DFT results

Cs₈Hf₄Se₁₁ (C2), no spin
functional: r2SCAN+rVV10
E_form: -1.51 eV atom⁻¹

Al₅Bi₃O₁₂ (Ia-3d), vanadium replacing Bi
functional: the study of a defect (r2SCAN, against HSE06's band edges)
E_form (mid-gap Fermi level, growth conditions favoring the defect): 2.40 eV
defect formation energy at mid-gap on the lowest-energy site under the most favorable growth conditions: 2.40 eV

ordered Bi₂Te₁.₅S₁.₅ (R3m)
functional: r2SCAN+D4
density: 7.14 g/cm^3
decomposition energy (negative if stable): 14 meV atom⁻¹

cadmium oxyorthosilicate (P4/nmm)
functional: r2SCAN+rVV10
theoretical minimum direct band gap: 1.54 eV

Fe₇Ga₃ (10-17) (R-3m)
functional: r2SCAN
surface energy per unit area: 1.82 J/m^2

L21 Co₂GaNb
functional: r2SCAN+rVV10
G-modulus: 102 GPa
elastic modulus: 264 GPa

Y2Ni3In5 (Cmc21)
functional: r2SCAN
density: 7.81 g/cm^3
decomposition energy (negative if stable): 36 meV atom⁻¹
energy of cohesion: 3.85 eV atom⁻¹
DOS(EF): 0.52 per eV per atom

Ca₈Co₇La₈Nb₈O₄₈Pd (P1)
functional: HSE06
density: 5.77 g/cm^3
decomposition energy (negative if stable): 22 meV atom⁻¹